transition-state theory on r2SCAN+rVV10 gives (tert-butyl)phosphine adsorbed on non-crystalline HfO2 with 6.7 surface OH groups per square nanometer (supercell area 1.19 nm², p_gas = 10 Pa) (remark: not checked against measurements; one patch of a glass that a learned potential made) a log10 of the equilibrium site occupancy (fraction of sites) by the intact molecule at 250 °C, neglecting reactions of -4.0. transition-state theory on ωB97M-V//r2SCAN+rVV10 gives methoxo(methyl)bis(methylcyclopentadienyl)hafnium adsorbed on amorphous SiO2 with 4.1 Si-CH3 per nm² (1.45 nm² cell, gas at 10 Pa) (remark: not checked against measurements; one patch of a glass that a learned potential made; the slab may have a lower form) a log10 of the equilibrium site occupancy (fraction of sites) by the intact molecule at 250 °C, neglecting reactions of -7.3. transition-state theory on r2SCAN+rVV10 predicts that bis(cyclopentadienyl)ruthenium adsorbed on a full inhibitor layer of pyridine (bound by pyridine → C5H4N* + ½ H2; 4.5 per nm²) on bare TiN(100) surface (supercell area 1.78 nm², p_gas = 10 Pa) (remark: not checked against measurements; with estimated vibrations) has a log10 of the equilibrium site occupancy (fraction of sites) by the intact molecule at 250 °C, neglecting reactions of -7.2. transition-state theory on optB88-vdW//r2SCAN+rVV10 predicts that Hf(NO3)4 adsorbed on a full inhibitor layer of acetylacetone (enol) (bound by Hacac + NH2* → C5H7O2* + NH3; 3.4 per nm²), less one molecule per cell, on amorphous Si3N4 with 4.3×10¹⁴ cm⁻² NH2 and 4.3×10¹⁴ cm⁻² NH (supercell area 1.16 nm², p_gas = 10 Pa) (remark: not checked against measurements; one patch of a glass that a learned potential made; the slab has a lower form; with estimated vibrations) has a log10 of the equilibrium site occupancy (fraction of sites) by the intact molecule at 250 °C, neglecting reactions of -0.2. transition-state theory on rev-vdW-DF2//r2SCAN+rVV10 predicts that MoO2Cl2 adsorbed on a full inhibitor layer of acetic acid (bound by AcOH + OH* → C2H3O2* + H2O; 5.4 per nm²), less one molecule per cell, on non-crystalline Al2O3 with 7.2 surface OH groups per square nanometer (supercell area 1.11 nm², p_gas = 10 Pa) (remark: not checked against measurements; one patch of a glass that a learned potential made; the reference layer relaxed to a lower form; the slab has a lower form; with estimated vibrations) has a log10 of the equilibrium site occupancy (fraction of sites) by the intact molecule at 400 °C, neglecting reactions of -7.0. transition-state theory on optB88-vdW//r2SCAN+rVV10 gives MoCl5 adsorbed on a full inhibitor layer of ethanol (bound by EtOH + OH* → C2H5O* + H2O; 4.1 per nm²), less one molecule per cell, on non-crystalline TiO2 with 4.1 surface OH groups per square nanometer (supercell area 1.46 nm², p_gas = 10 Pa) (remark: not checked against measurements; one patch of a glass that a learned potential made; with estimated vibrations) a log10 of the equilibrium site occupancy (fraction of sites) by the intact molecule at 400 °C, neglecting reactions of -3.8. transition-state theory on r2SCAN+rVV10 gives MoCl5 adsorbed on a full inhibitor layer of butylphosphonic acid (bound by BuPO3H2 + H* → PC4H10O3* + H2; 5.1 per nm²) on Si(100)-(2×1) with two H per dimer, one on each dimer atom (supercell area 1.18 nm², p_gas = 10 Pa) (remark: not checked against measurements; with estimated vibrations) a log10 of the equilibrium site occupancy (fraction of sites) by the intact molecule at 400 °C, neglecting reactions of -8.0. transition-state theory on optB88-vdW//r2SCAN+rVV10 gives MoO2Cl2 adsorbed on a full inhibitor layer of aniline (bound by aniline → C6H6N* + ½ H2; 1.9 per nm²), less one molecule per cell, on Ru(0001) (clean surface) (supercell area 1.57 nm², p_gas = 10 Pa) (remark: not checked against measurements; with estimated vibrations) a log10 of the equilibrium site occupancy (fraction of sites) by the intact molecule at 400 °C, neglecting reactions of 0.0. transition-state theory on r2SCAN+rVV10 predicts that Mo(C6H6)2 adsorbed on a full inhibitor layer of acetic acid (bound by AcOH → C2H3O* + O* + ½ H2; 3.9 per nm²) on Mo(110) (clean surface) (supercell area 1.54 nm², p_gas = 10 Pa) (remark: not checked against measurements; a structure isn't fully relaxed; with estimated vibrations) has a log10 of the equilibrium site occupancy (fraction of sites) by the intact molecule at 250 °C, neglecting reactions of -1.8. transition-state theory on optB88-vdW//r2SCAN+rVV10 gives TaCl5 adsorbed on a full inhibitor layer of aniline (bound by aniline → C6H6N* + ½ H2; 2.0 per nm²) on bare W(110) (1.48 nm² cell, gas at 10 Pa) (remark: not checked against measurements; the inhibitors move aside, over an unknown barrier; with estimated vibrations) a log10 of the equilibrium site occupancy (fraction of sites) by the intact molecule at 400 °C, neglecting reactions of 0.0. transition-state theory on r2SCAN+rVV10 gives butanethiol adsorbed on bare Pt(111) (1.07 nm² cell, gas at 10 Pa) (remark: its electronic state is in doubt) a log10 of the equilibrium site occupancy (fraction of sites) by the intact molecule at 250 °C, neglecting reactions of 0.0. transition-state theory on r2SCAN+rVV10 gives MoCl5 adsorbed on a full inhibitor layer of butanal (bound by butanal → C4H7O* + H*; 3.8 per nm²) on pristine C54-TiSi2(001) (supercell area 1.57 nm², p_gas = 10 Pa) (remark: not checked against measurements; the inhibitors move aside, over an unknown barrier; the slab has a lower form; with estimated vibrations) a log10 of the equilibrium site occupancy (fraction of sites) by the intact molecule at 400 °C, neglecting reactions of 0.0.